DFT results

With r2SCAN, we obtain for Sr3Ge2O7 [#139] (at a temperature of 300 K) a phonon frequency below which 50% of the heat is carried of 77 cm^-1 and a phonon frequency below which 90% of the heat is carried of 300 cm^-1.
With r2SCAN, we obtain for GaMgN [#129] (at a temperature of 600 K) a phonon frequency below which 50% of the heat is carried of 97 cm^-1 and a phonon frequency below which 90% of the heat is carried of 324 cm^-1.